{"compound": "monoclinic Cu₂CdSnSe₂S₂", "space_group": "C2", "system": "V_Sn center", "method": "r2SCAN with HSE06 band edges", "remark": "further charges may be stable", "0–0 transition energy for electron capture starting from charge state +2 [eV]": 0.57, "relaxation energy for electron capture in charge state +2 [eV]": 0.29, "mean energy of the phonons coupled to electron capture by a center of charge +2 [meV]": 20, "Huang–Rhys factor S (lower bound, electron capture, q = +2)": 14.6, "classical barrier for nonradiative electron capture in the +2 charge state [eV]": 0.07}
{"compound": "orthorhombic CsNaTiO₃", "space_group": "Cmcm", "system": "Hᵢ center", "method": "r2SCAN with HSE06 band edges", "emission bandwidth at 300 K for hole capture by a center of charge 0 [eV]": 0.64}
{"compound": "monoclinic Zn₂TeSe", "space_group": "Cm", "system": "Te_Zn center, Wyckoff site 2a, x = 0.24, y = 0, z = 0.75", "method": "r2SCAN+rVV10 with HSE06 band edges", "E(2+/1+) - E_VBM [eV]": 0.14, "E_CBM - E(2+/1+) [eV]": 1.97, "E(1+/0) - E_VBM [eV]": 0.72, "E_CBM - E(1+/0) [eV]": 1.38, "E(0/1-) - E_VBM [eV]": 1.42, "E_CBM - E(0/1-) [eV]": 0.68}
{"compound": "rhombohedral PdHfF₆(01-12) surface", "space_group": "R-3", "system": "F-terminated, with 2 F beneath, from the bulk band edges", "method": "r2SCAN", "IP [eV]": 8.50}
{"compound": "orthorhombic RuGa₂", "space_group": "Fddd", "system": "Al_Ga center, at the chemical potential limit most favorable to the defect", "method": "r2SCAN with HSE06 band edges", "defect formation energy at the valence band maximum (q = 0) [eV]": 0.00}
{"compound": "Ga0.491Al0.509As", "space_group": "F-43m", "system": "random alloy", "method": "r2SCAN", "cell volume per atom [Å^3/atom]": 22.8}
{"compound": "tetragonal Tl₃BiCl₆(001) surface", "space_group": "P4₂/m", "system": "terminated by 2 Cl, with Tl₃BiCl₂ beneath, from the bulk band edges", "method": "HSE06", "EA [eV]": 3.78}
{"compound": "MgAl2S4", "space_group": "R-3m", "system": "S vacancy", "method": "DD-RSH-CAM", "remark": "further charges may be stable", "E(2+/0) - E_VBM [eV]": 1.80, "E_CBM - E(2+/0) [eV]": 1.95}